Relaxed structures from a DFT study of a free-standing 0.49 nm diameter [010] nanowire of Cu3Al (Pmmn); with the a axis shorter than b, 8 atoms per repeat

They can include metastable forms, forms that only their symmetry keeps from distorting, and reference structures, such as a clean host or a free molecule. Many lattices were held, and may come from another functional.

A wire (2 Al and 6 Cu atoms), relaxed in PBEsol:
8
Lattice="5.1371 0 0 0 14.7 0 0 -7.35 12.7306" pbc="T F F"
Cu 0 4.605 5.04
Al 2.569 4.665 4.956
Cu 1.285 2.612 5.617
Cu 3.852 2.612 5.617
Cu 1.283 4.738 7.114
Cu 3.854 4.738 7.114
Cu 2.569 2.745 7.69
Al 0 2.685 7.774

A wire (2 Al and 6 Cu atoms, spin-polarized), relaxed in r2SCAN:
8
Lattice="5.1371 0 0 0 14.7 0 0 -7.35 12.7306" pbc="T F F"
Cu 0 4.522 5.184
Al 2.568 4.536 5.151
Cu 1.281 2.464 5.504
Cu 3.856 2.464 5.505
Cu 1.288 4.886 7.226
Cu 3.85 4.886 7.226
Cu 2.569 2.828 7.546
Al 0 2.814 7.579
